DFT results

Tl2GeSe3 (P-1), +1.5% biaxial strain in the (001) plane by r2SCAN -> cell volume per atom 31 A^3/atom
LaCeCu<sub>2</sub>Sn<sub>2</sub> (P-6m2) by HSE06 (remark: doubtful) -> formation enthalpy -0.8 eV/atom
TiVN2 (R-3m), -2.4% uniaxial strain along [11-20] by r2SCAN -> c-axis lattice parameter 14.50 angstrom, mass per unit volume 5.871 g/cm³, mean nearest-neighbour distance 2.067 angstrom, shortest Ti–neighbor distance in the first coordination shell 2.077 angstrom, maximum distance from Ti to its first-shell neighbors 2.099 angstrom, average transverse strain 0.608 %
Sb (P4/mmm) by PBEsol -> power reflection coefficient at 589 nm 95.18 %, extinction coefficient k at 589 nm 5.744
SrZn<sub>5</sub>P<sub>4</sub> (P-3m1) by SOGGA -> theoretical electronic band gap 0.0 eV
VRh<sub>3</sub> (P6<sub>3</sub>/mmc) by SevenNet-l3i5 (machine-learned potential) -> formation enthalpy -0.4 eV/atom
Pb3ZrTiRuO9 (Amm2), +1.2% biaxial strain in the (100) plane by HSE06 -> cell volume per atom 13 A^3/atom
SbGa<sub>3</sub>Se<sub>6</sub> (P2<sub>1</sub>/m) by GW (G0W0 from HSE06) -> theoretical electronic band gap 1.7 eV
TaNb<sub>6</sub>MoC<sub>4</sub> (P3m1) by HSE06 -> theoretical electronic band gap 0.0 eV
Ba<sub>2</sub>TlSbO<sub>6</sub> (P4/mmm), P4/mmm order with 33% unlike pairs by HSE06 -> theoretical electronic band gap 0.0 eV
NbSn<sub>3</sub>S<sub>7</sub>Se (R3m) by r2SCAN -> cell volume per atom 24 A^3/atom
MgGeZnSe<sub>3</sub> (P3m1) by SCAN+rVV10 -> cell volume per atom 20 A^3/atom